With r²SCAN+SOC, we obtain for the (110) face of IrRhGe4 (I41/amd, No. 141) (film thickness 6.2 Å) a surface energy of 1.06 J/m2. Calculations on TaW4Mo (P21/m, No. 11) with hybrid DFT (HSE06) yield a density of states within about 0.4 eV of the Fermi energy of 0.315 states/eV per atom. With DFT (PBEsol), we obtain for the (100) face of MgRh2Zn2 (P4/mbm, No. 127) (film thickness 3.4 Å) a surface energy of 1.50 J/m2. Calculations on a neutral Li interstitial in BaIrRhO6 (P312) (27-atom cell, from the pure elements) with DFT-LDA (remark: doubtful: it includes the strain energy of another functional's geometry) yield an energy of formation of -2.77 eV. Calculations on La5Zn4Al (P4/mmm, No. 123) with HSE12 yield a computed bandgap energy of 0.00 eV. Calculations on neutral H_i in D03-ordered Fe3Al (supercell of 32 atoms, under aluminum-rich conditions) with PET-OMat-S (machine-learned potential) yield an energy of formation of 0.35 eV. Calculations on Se_Br (site 1 of 2) in Na2CaGeBr6 (R3, No. 146) (substituted fraction x = 1/18) with rev-vdW-DF2 yield a net magnetic moment of the simulation cell (spin only) of 1 Bohr magnetons and a maximum spin magnetic moment on a single atom of 0.227 Bohr magnetons. With optPBE-vdW, we obtain for the (010) face of BaSr2RhO5 (Immm, No. 71) (film thickness 5.9 Å) a computed bandgap energy of 0.00 eV. With MS-PBEl, we obtain for Hf6Ta2Si2GeC (C2, No. 5) a density of states within about 0.4 eV of the Fermi energy of 0.397 states/eV per atom and a Hf3TaSiGe–Hf3TaSiC mixing energy (Aem2 endmembers as reference) of 53.45 meV atom⁻¹. Calculations on MnFeGa (I4mm) with DFT (r2SCAN) (remark: doubtful: it relaxed to a cell whose proportions differ from the given one's by over 8%) yield a cell volume per atom of 13.7 Å³/atom. With TASK, we obtain for the (010) face of Sr2MgSb2 (Cmc21, No. 36) (film thickness 8.8 Å) an ionization energy of 2.96 eV. Calculations on the (001) face of Pt2AuZn6 (C2/m, No. 12) (film thickness 15.7 Å) with BEEF-vdW yield a density of states within about 0.2 eV of the Fermi energy of 0.236 states/eV per atom. With TASK, we obtain for Ir2CoPt (P4mm, No. 99) a density of states within about 0.4 eV of the Fermi energy of 1.004 states/eV per atom, a spin polarisation of the electronic states near the Fermi level of -19.76 % and a maximum spin magnetic moment on a single atom of 2.132 Bohr magnetons. With rVV10, we obtain for NbPo2H (R3m, No. 160) a mh* (harmonic average over directions) of 0.350 mₑ, an arithmetic mean of the Voigt and Reuss shear moduli of 23.12 GPa, a VRH-averaged elastic modulus E of 59.01 GPa, an elastic stiffness coefficient c11 of 123.5 GPa and an elastic stiffness coefficient c12 of 41.81 GPa. With mBEEF, we obtain for neutral V_Ni (11-fold site) in Ni5As2 (C2/c, No. 15) (periodic cell with 28 atoms) a density of states within about 0.4 eV of the Fermi energy of 0.623 states/eV per atom. Calculations on Mg3Al2SiO8 (Cm, No. 8) with MACE-MPA-0+D3(BJ) (machine-learned potential) yield an arithmetic mean of the Voigt and Reuss shear moduli of 59.80 GPa, a VRH-averaged elastic modulus E of 159.6 GPa, a maximum zone-centre phonon frequency ω_max of the modelled cell of 982.8 cm^-1, a ν (Hill average) of 0.335, a polycrystalline longitudinal sound velocity of 8.492 km s⁻¹ and a polycrystalline shear wave velocity of 4.235 km s⁻¹.